At the hybrid DFT (HSE06) level, a defect pair of Si incorporated on the Al sublattice and Hf incorporated on the Al sublattice (Si_Al–Hf_Al) in theta-Al₂O₃ (charge +1, spin 1/2, on the Al site with 4 O at a mean 1.77 Å and the Al site with 6 O at a mean 1.93 Å, about Cs symmetry, nucleus: O with 3 Al at 1.78 to 1.84 Å, 3.14 Å from the atom with the most spin) (remark: this charge is never the stable one) shows an oxygen-17 hyperfine interaction tensor eigenvalue closest to zero of -90.2 MHz, an oxygen-17 hyperfine interaction tensor eigenvalue with the middle absolute value of -91.3 MHz, a ¹⁷O HFC principal value A_ii (greatest in magnitude) of -120 MHz and a core-polarisation term of the isotropic ¹⁷O HFCC of 5.93 MHz.

At the hybrid DFT (HSE06) level, a defect pair of Y incorporated on the Hf sublattice and Ta incorporated on the Hf sublattice (Y_Hf–Ta_Hf) in monoclinic HfO₂ (charge +1, spin 1/2, about C1 symmetry, nucleus: O with 2 Hf at 2.14 to 2.15 Å and 1 Y at 2.37 Å, with the most spin) shows an oxygen-17 hyperfine interaction tensor eigenvalue closest to zero of 73.8 MHz, an oxygen-17 hyperfine interaction tensor eigenvalue with the middle absolute value of 74.2 MHz, a ¹⁷O HFC principal value A_ii (greatest in magnitude) of -281 MHz and a core-polarisation term of the isotropic ¹⁷O HFCC of 100 MHz.